With r²SCAN, we obtain for Au$_{4}$InPd (P$\bar{1}$) a density of states within about 0.4 eV of the Fermi level of 0.312 states/eV per atom. With HSE06, we obtain for Ca2Rh2Ag (C2/m) a density of states within about 0.4 eV of the Fermi level of 0.371 states/eV per atom. With HSE06, we obtain for Mo$_{2}$B (dimolybdenum boride) (P$\bar{3}$1m) a density of states within about 0.4 eV of the Fermi level of 0.412 states/eV per atom, a shear modulus (Hill average) of 147.2 GPa, a Young's modulus (Hill average) of 375.8 GPa, an elastic constant C11 of 449.1 GPa, an elastic constant C12 of 180.2 GPa and an elastic constant C13 of 199.6 GPa. With LDA, we obtain for Ta2VCN2 (Ama2) a density of states within about 0.4 eV of the Fermi level of 0.304 states/eV per atom. Calculations on CoGeLa (P4/nmm) with GGA-PBEsol (remark: doubtful: it relaxed to a cell whose proportions differ from the given one's by over 8%) yield a density of states within about 0.4 eV of the Fermi level of 0.775 states/eV per atom, a spin polarisation near the Fermi level of 12.30 % and a largest spin moment on one atom of 0.437 μB. With GAM, we obtain for Co$_{5}$Ti (Amm2) (remark: doubtful) a density of states within about 0.4 eV of the Fermi level of 1.250 states/eV per atom, a spin polarisation near the Fermi level of -62.37 % and a largest spin moment on one atom of 1.568 μB. With GGA-PBEsol, we obtain for CdInIr$_{4}$Si$_{2}$Sr$_{4}$ (I4mm) a density of states within about 0.4 eV of the Fermi level of 0.413 states/eV per atom. Calculations on HfN$_{6}$Ta$_{5}$ (P$\bar{6}$m2) with LDA yield a density of states within about 0.4 eV of the Fermi level of 0.211 states/eV per atom. Calculations on AsIn$_{3}$N$_{2}$ (Cm) with GGA-PBEsol yield a density of states within about 0.4 eV of the Fermi level of 0.093 states/eV per atom. Calculations on Hf$_{2}$PtSe$_{8}$Sn (P2/m) with r²SCAN yield a density of states within about 0.4 eV of the Fermi level of 0.225 states/eV per atom. Calculations on Al$_{4}$CoFe$_{2}$Mn$_{5}$ (I4mm) with BLYP yield a density of states within about 0.4 eV of the Fermi level of 0.971 states/eV per atom, a spin polarisation near the Fermi level of -28.10 % and a largest spin moment on one atom of 2.756 μB. Calculations on AsLaP$_{4}$Sc$_{4}$ (Imm2) with r²SCAN yield a density of states within about 0.4 eV of the Fermi level of 0.118 states/eV per atom, a highest zone-centre vibration of the computed cell of 349.9 cm⁻¹ and an energy of mixing from La5P4As and Sc5P4As in the Immm structure of 82.93 meV/atom. Calculations on CoRuPd4Al6 (I4/mmm) with WC yield a density of states within about 0.4 eV of the Fermi level of 0.331 states/eV per atom. With r²SCAN, we obtain for O$_{3}$RbRu (R$\bar{3}$m) a density of states within about 0.4 eV of the Fermi level of 0.368 states/eV per atom. Calculations on NZnZr$_{2}$ (C2/m) with GGA-PBEsol yield a density of states within about 0.4 eV of the Fermi level of 0.499 states/eV per atom and a highest zone-centre vibration of the computed cell of 526.3 cm⁻¹. Calculations on Al$_{8}$Nb$_{3}$Y (R3m) with LDA yield a density of states within about 0.4 eV of the Fermi level of 0.456 states/eV per atom. Calculations on CoGeNi$_{2}$PtSi (P4mm) with r²SCAN yield a density of states within about 0.4 eV of the Fermi level of 0.692 states/eV per atom and a highest zone-centre vibration of the computed cell of 397.1 cm⁻¹. With vdW-DF-cx, we obtain for T′-type La326 a density of states within about 0.4 eV of the Fermi level of 0.422 states/eV per atom. Calculations on AlCd (P-6m2) (3 + 3 superlattice) with MS0 yield a density of states within about 0.4 eV of the Fermi level of 0.356 states/eV per atom. With AM05, we obtain for Ag$_{2}$AuLu$_{3}$Pd$_{6}$ (C2/m) a density of states within about 0.4 eV of the Fermi level of 0.325 states/eV per atom. Calculations on Al$_{4}$AsB$_{2}$N$_{5}$ (P3m1) with r²SCAN yield a density of states within about 0.4 eV of the Fermi level of 0.072 states/eV per atom. With LAK, we obtain for Al$_{6}$Ga$_{3}$Hf$_{2}$Zr (Fmmm) (external pressure of 4 GPa) a density of states within about 0.4 eV of the Fermi level of 0.273 states/eV per atom. With LDA, we obtain for Mo$_{2}$NbNi$_{3}$Ti$_{6}$ (Cmmm) a density of states within about 0.4 eV of the Fermi level of 1.037 states/eV per atom. Calculations on GeNiZr (Pnma) (in the TiNiGe lattice) with vdW-DF2 yield a density of states within about 0.4 eV of the Fermi level of 0.432 states/eV per atom.